First-principles data

crystal, space group, case, expt., method, result
MgZnO2, P4/mmm, "neutral O vacancy (next to 2 Mg and 4 Zn), under +3% of biaxial strain in the (001) plane, 32-atom cell", Mg0.5Zn0.5O (alloy): band gap 4.5 eV (film), HSE06@PBE, computed maximum gap around the Fermi energy 2.528 eV; computed HOMO-LUMO gap 2.528 eV
Cs2O6BrCl, Cm, "(010) surface, 6.4 Å film", -, HSE06@PBE, electron affinity χ 1.51 eV
PbCdSeTe, R3m, -, -, r²SCAN, unit-cell parameter a 4.329 angstrom; unit cell dimension c 21.20 angstrom; density 7.618 g/cc; nearest-neighbor distance averaged over all atoms 2.987 angstrom; minimum interatomic distance 2.898 angstrom
CoPt, R-3m, "(11-20) surface, 8.0 Å film", -, DFT-LDA, E_vac − EF 5.25 eV